First-principles data

Formula, Space group, experiment, Functional, Remark, Result
trigonal Cu3Pt2Ni, P3m1, -, DFT (r2SCAN), -, density ρ 13.64 g/cc; mean NN distance 2.579 Å; a-axis length 2.663 Å; unit cell dimension c 12.67 Å; Cu-site bond length averaged over the 12 nearest neighbours 2.629 Å
MgAs4O8, P-1, -, hybrid DFT (HSE06), doubtful: a label or description may not fit the structure that was computed, density ρ 3.761 g/cc; unit cell dimension c 7.462 Å
3R-CuInO2, -, "a = 3.292, c = 17.388 Å (delafossite)", DFT (PBEsol), -, density ρ 6.380 g/cc; mean NN distance 1.915 Å; a-axis length 3.310 Å; unit cell dimension c 17.31 Å; Cu-site bond length averaged over the 2 nearest neighbours 1.824 Å
KDyO2, R-3m, "density 6.01 g/cm³ (α-NaFeO2 type, X-ray density), a = 3.47, c = 18.57 Å (α-NaFeO2 type, X-ray powder diffraction)", DFT (PBEsol), -, density ρ 6.149 g/cc; mean NN distance 2.414 Å; a-axis length 3.440 Å; unit cell dimension c 18.46 Å; K-site bond length averaged over the 6 nearest neighbours 2.766 Å
trigonal TiReSTe3, P3m1, -, rVV10, -, density ρ 6.985 g/cc; mean NN distance 2.649 Å; a-axis length 3.735 Å; unit cell dimension c 12.77 Å; Re-site bond length averaged over the 3 nearest neighbours 2.349 Å
rhombohedral K5AuP2, R-3m, -, hybrid DFT (HSE06), -, density ρ 3.102 g/cc; mean NN distance 3.011 Å; a-axis length 5.627 Å; unit cell dimension c 26.61 Å; mean radius of the first coordination shell around the phosphorus site 2.399 Å
tetragonal AuAlOSe, P4/nmm, -, r2SCAN+rVV10, -, density ρ 8.476 g/cc; mean NN distance 2.345 Å; a-axis length 3.638 Å; unit cell dimension c 9.444 Å; Au-site bond length averaged over the 8 nearest neighbours 2.712 Å
tetragonal YCd2Ga2, I4/mmm, -, DFT (r2SCAN), -, density ρ 6.943 g/cc; mean NN distance 2.800 Å; a-axis length 4.271 Å; unit cell dimension c 11.88 Å; Cd-site bond length averaged over the 5 nearest neighbours 2.687 Å
tetragonal TaTcIrAl, P4/nmm, -, DFT (r2SCAN), -, density ρ 13.91 g/cc; mean NN distance 2.659 Å
rhombohedral Hf2Zr2TiS10, R3m, -, DFT (r2SCAN), -, density ρ 5.348 g/cc; mean NN distance 2.526 Å; a-axis length 4.673 Å; unit cell dimension c 44.71 Å; mean radius of the first coordination shell around the sulfur site 2.814 Å
trigonal CdAg2C2O6, P-3, -, r2SCAN+rVV10, -, density ρ 5.318 g/cc; mean NN distance 1.564 Å; a-axis length 5.282 Å; unit cell dimension c 5.791 Å; Cd-site bond length averaged over the 6 nearest neighbours 2.292 Å
ScNbZr6, P-6m2, -, DFT (r2SCAN), -, density ρ 6.239 g/cc; mean NN distance 3.146 Å; a-axis length 6.415 Å; unit cell dimension c 5.117 Å; Nb-site bond length averaged over the 12 nearest neighbours 3.170 Å
rhombohedral TiHf2S3Se3, R3, -, r2SCAN+rVV10, -, density ρ 5.991 g/cc; mean NN distance 2.510 Å; a-axis length 6.274 Å; unit cell dimension c 18.00 Å; Hf-site bond length averaged over the 6 nearest neighbours 2.591 Å
Hf4NiGaN2, P-6m2, -, DFT (r2SCAN), -, density ρ 12.26 g/cc; mean NN distance 2.373 Å; a-axis length 3.189 Å; unit cell dimension c 13.39 Å; Hf-site bond length averaged over the 3 nearest neighbours 2.246 Å
hexagonal Hf4Si2AsS, P-6m2, -, DFT (r2SCAN), -, density ρ 9.622 g/cc; mean NN distance 2.633 Å; a-axis length 3.723 Å; unit cell dimension c 12.61 Å; Si-site bond length averaged over the 6 nearest neighbours 2.602 Å
Ca3ScNP2, Immm, -, DFT (r2SCAN), -, density ρ 2.757 g/cc; mean NN distance 2.498 Å; a-axis length 4.337 Å; unit-cell parameter b 4.511 Å; unit cell dimension c 14.85 Å; Sc-site bond length averaged over the 2 nearest neighbours 2.168 Å